First-principles data

## initially bare a-HfO2 after replacement of 5.0 O/nm² with Br (2 Br per O replaced), reaction O(surface) + Br2(g) → 2 Br(surface) + 1/2 O2(g), periodic surface cell, 1.20 nm² in area
RPBE//r²SCAN+rVV10 results
remark: not checked against measurements; a rebuilt layer, which a real surface needn't reach; one patch of a glass that a learned potential made
mean reaction energy (from zero up to this coverage): 0.81 eV

## Si(111):H with one H on every top-layer Si atom, plus 1.7 adsorbed H per nm², reaction H(g) → H(surface), periodic surface cell, 1.15 nm² in area
rev-vdW-DF2//r²SCAN+rVV10 results
remark: r2SCAN+rVV10 missed its lab check on metals; a rebuilt layer, which a real surface needn't reach
mean reaction energy (from zero up to this coverage): -2.14 eV